Calculated properties

ordered Cd₀.₅Zn₀.₅S [R3m, rhombohedral] / HSE06 / calculated VBM–CBM gap 2.38 eV
Ni₄PdCo [P3m1, trigonal], +2.4% [112̄0] uniaxial strain, lateral dimensions fixed / r2SCAN+rVV10 / calculated VBM–CBM gap 0.00 eV
CuCdGaS3 [Cm], +1.5% biaxial strain in the (001) plane / PBE0 / calculated VBM–CBM gap 2.07 eV
AlNiCuHf [P6₃mc, hexagonal] / WC / calculated VBM–CBM gap 0.00 eV
Mg3Y6Cu2Ni [Cmmm], -0.5% biaxial strain in the (010) plane / HSE06 / calculated VBM–CBM gap 0.00 eV
TaVGe₄ [C2/m, monoclinic] / HSE06 / calculated VBM–CBM gap 0.00 eV
AuRu [Fddd, orthorhombic] / WC / calculated VBM–CBM gap 0.00 eV
Rb₂Cs₂OBr₂ [I4/mmm, tetragonal] / HSE06 / calculated VBM–CBM gap 2.08 eV
LaLiTe₂ [P3m1, trigonal] / PBEsol / calculated VBM–CBM gap 1.58 eV
AgPdSrBa [F4̄3m, cubic] / r2SCAN / calculated VBM–CBM gap 0.00 eV
SnMg₆S₈ [Fm3̄m, cubic] / PBEsol+D3 / calculated VBM–CBM gap 1.41 eV
Ni₃Mo [Pmmm, orthorhombic] / HSE06 / calculated VBM–CBM gap 0.00 eV
CdAgNaSiO₄ [I4̄, tetragonal] / GW (G0W0@r2SCAN) / calculated VBM–CBM gap 2.74 eV
ordered Al₂Se₁.₅S₁.₅ [Cm, monoclinic], uniaxial strain ∥ [001]: -0.5% / GW (G0W0@r2SCAN) / calculated VBM–CBM gap 2.66 eV
fluorite-type barium dibromide / HSE06 / calculated VBM–CBM gap 5.73 eV
PdGeTe [Pmn21] / HSE06 / calculated VBM–CBM gap 0.00 eV
AlBN₂ [Pmn2₁, orthorhombic] / HSE06 / calculated VBM–CBM gap 5.72 eV
ordered Sc₀.₅Ga₀.₅N [R3̄m, rhombohedral], uniaxial strain ∥ [112̄0]: +2.4% / GW (G0W0@HSE06) / calculated VBM–CBM gap 2.81 eV
Sn₂ZrSSe₅ [P3m1, trigonal], with the lattice vectors of TiSn₂SSe₅ / HSEsol / calculated VBM–CBM gap 0.69 eV
CuRbS [Cmcm, orthorhombic] / r2SCANh / calculated VBM–CBM gap 2.62 eV
Au₄Rh₅ [I4/mmm, tetragonal] / r2SCAN / calculated VBM–CBM gap 0.00 eV
YRhC2 [Amm2], +1% uniaxial strain along [010] / HSE06 / calculated VBM–CBM gap 0.00 eV
Cu₂AgPd₃ [P3̄m1, trigonal] / HSEsol+SOC / calculated VBM–CBM gap 0.00 eV
BiRb₂Cs [Fm3̄m, cubic] / r2SCAN / calculated VBM–CBM gap 0.80 eV
AgAu₂Cu₂ [C2/c, monoclinic] / PBEsol / calculated VBM–CBM gap 0.00 eV
Ag₃AuLa₂ [Pmm2, orthorhombic], at 1 GPa / HSE06 / calculated VBM–CBM gap 0.00 eV
AgPdLuMg [F4̄3m, cubic] / WC / calculated VBM–CBM gap 0.00 eV
HgNa₂S₂ [I4/mmm, tetragonal] / N12 / calculated VBM–CBM gap 1.72 eV
Pt₂Sn₂S₇Te [Cm, monoclinic], sheared by +5.4% between the [001] and [010] axes / HSE06 / calculated VBM–CBM gap 1.13 eV
Cu₄Si [Cmmm, orthorhombic] / HSE06 / calculated VBM–CBM gap 0.00 eV
Sc₄Ba₄As₃P [I4mm, tetragonal] / HISS / calculated VBM–CBM gap 0.00 eV
Zn₃Si [Pmm2, orthorhombic] / mBEEF / calculated VBM–CBM gap 0.00 eV